Calculated properties

PBE predicts that tetragonal La2CoO4 [I4/mmm] (-2% biaxial strain in the (110) plane) has a strain along the (110) plane normal of 2.260 %.

r2SCAN predicts that Sr$_{3}$HfTiO$_{7}$ [I4mm, no. 107] ((110) biaxial strain, ε = +1%) has a strain along the (110) plane normal of -0.669 %.

PBE gives LuNi2B2C [I4/mmm] (-0.5% biaxial strain in the (110) plane) a strain along the (110) plane normal of 0.315 %.

PBEsol gives barium manganese arsenide (BaMn$_{2}$As$_{2}$) [I4/mmm, no. 139] ((110) biaxial strain, ε = +1%) a strain along the (110) plane normal of -0.584 %.